DFT results

* BeK2Cs2As2 (R-3m): GGA-PBEsol (remark: doubtful) static permittivity 9.0